## loss of one H atom from adsorbed HCOOH to the Rh(211) surface, leaving COOH* and H*, at a CO precoverage of 9.4 per nm², 1.07 nm² surface supercell
optB88-vdW//rev-vdW-DF2 results
remark: the same calculation in rev-vdW-DF2 missed its lab check on clean surfaces' barriers; the barrier may be too high, as the path starts above the reactants' lowest state
forward barrier E<sub>a</sub>,fwd, referenced to the adsorbed reactant: 1.06 eV
transition-state destabilisation relative to the clean surface, both energies referenced to the gas (positive = less stable): 1.08 eV

## surface reaction N<sub>2</sub>H<sub>4</sub>* → NH<sub>2</sub>NH* + H* over Ru(0001) at a Me-amd coverage of 3.1 per nm², 1.59 nm² cell, Me-amd: N,N'-dimethylacetamidinate
RPBE//rev-vdW-DF2 results
remark: the reactant is unbound in this method, so this means little
forward barrier E<sub>a</sub>,fwd, referenced to the adsorbed reactant: 0.91 eV